DFT results

1. Bi2SbGaS6 in R3m, at 1.5 GPa: r2SCAN+D3(BJ) hole mass (harmonic mean over directions) 0.553 m_e
2. YScTa2O8 in I-4, on the lattice of YLuTa2O8: DFT-PBEsol calculated smallest direct gap 4.000 eV
3. Zr$_2$SnS$_6$ in P$\bar{3}$m1, no. 164, under biaxial strain of -1.2% in the (0001) plane: HSE06+D3 lattice constant a 3.613 Å, lattice constant c 18.19 Å, density 3.986 g/cm³, mean distance to the nearest neighbour 2.546 Å, shortest distance from S to its first shell of neighbours 2.546 Å, longest distance from S to its first shell of neighbours 2.547 Å
4. Pd$_8$Ag in I4/mmm, no. 139, under biaxial strain of +2.4% in the (001) plane: DFT-r2SCAN calculated band gap 0.00 eV
5. Hg$_2$SnSiP$_4$ in I$\bar{4}$, no. 82: DFT-r2SCAN density 6.004 g/cm³, mean distance to the nearest neighbour 2.368 Å, lattice constant a 5.781 Å, lattice constant c 11.12 Å, mean distance from the Sn site to its 4 nearest neighbours 2.521 Å
6. MgZn7S7Se in P3m1: optB88-vdW volume 21.2 Å³/atom
7. W$_2$AlInS$_8$ in Cm, no. 8: r2SCAN-L calculated smallest direct gap 0.628 eV
8. AgAlSe$_2$O$_8$ in C2/m, no. 12, at 2 gigapascals: DFT-HSE06 calculated band gap 3.91 eV